Simulation summary

Crystal & Case & Theory & Remark & Segregation energy E$_{seg}$ relative to the centre of the film (negative if favourable) [eV per La] \\
\hline
slab model of the monoclinic Hf$_{0.5}$Zr$_{0.5}$O$_{2}$ (001) surface (P21/c, free-standing, 6 cation layers) & Hf and Zr in alternate planes, 2×1 cell, bare, doped with 1 La for Hf and 1 F for O per 53 Å² cell, dopants in the second cation layer at the face with the lower vacuum level before doping & one-shot HSE06 on r²SCAN+rVV10 orbitals and geometries & the same calculation in r2SCAN+rVV10 missed its lab check & -0.413 \\